Calculated properties

At the HSE06-D3(BJ) on r²SCAN+rVV10 geometries level, a lone O2 molecule on free-standing 2D 1H-MoS2 with one S vacancy in the top plane and one in the bottom plane, as close as possible (remark: r2SCAN+rVV10 missed its lab check on the few such cases measured; one such state, which may not be the lowest) shows an energy relative to the free gas, dissociated and chemisorbed of -8.44 eV.